Computed values

PBEsol on HSE06 geometries predicts that a Ni interstitial defect in alpha-aluminum oxide (charge -1, spin 1/2, about C1 symmetry, nucleus: O with 4 Al at 1.79 to 2.15 Å, 2.72 Å from the atom with the most spin) (remark: this charge is never the stable one) has a ¹⁷O A_iso of -62.8 MHz, a ¹⁷O anisotropic hfi parameter (A∥ − a)/2 of -2.38 MHz, a ¹⁷O nuclear quadrupole coupling e²Qq/h of 1.56 MHz and a Voronoi atomic spin population ρ of 0.023 electrons.

PBEsol on HSE06 geometries predicts that the Li–In complex (Liᵢ–In(Hf)) in monoclinic hafnia (charge +1, spin 1/2, about C1 symmetry, nucleus: O with 2 Hf at 2.06 to 2.13 Å, 1 Li at 2.13 Å and 1 In at 2.15 Å, 4.95 Å from the atom with the most spin) has a ¹⁷O A_iso of -3.58 MHz, a ¹⁷O anisotropic hfi parameter (A∥ − a)/2 of -4.53 MHz and a Voronoi atomic spin population ρ of 0.028 electrons.

PBEsol on HSE06 geometries gives the Mg–C complex (Mg(Zr)–C(O)) in monoclinic zirconium dioxide (charge +1, spin 1/2, on the O site with 3 Zr at a mean 2.09 Å, about C1 symmetry, nucleus: O with 4 Zr at 2.14 to 2.33 Å, 2.62 Å from the atom with the most spin) (remark: this charge is never the stable one) a ¹⁷O A_iso of -7.90 MHz, a ¹⁷O anisotropic hfi parameter (A∥ − a)/2 of -1.86 MHz, a ¹⁷O nuclear quadrupole coupling e²Qq/h of -0.91 MHz and a Voronoi atomic spin population ρ of 0.017 electrons.

DD-PBE0 on HSE06 geometries predicts that the Y–Ga complex (Y(Zr)–Ga(Hf)) in HZO (space group #7) (polar orthorhombic phase, Hf and Zr in alternate (001) planes, charge -1, spin 1/2, about C1 symmetry, nucleus: O with 2 Hf at 2.03 to 2.23 Å and 1 Zr at 2.18 Å, 2.51 Å from the atom with the most spin) (remark: this charge is never the stable one) has a ¹⁷O A_iso of -20.3 MHz, a ¹⁷O anisotropic hfi parameter (A∥ − a)/2 of -20.4 MHz and a Voronoi atomic spin population ρ of 0.119 electrons.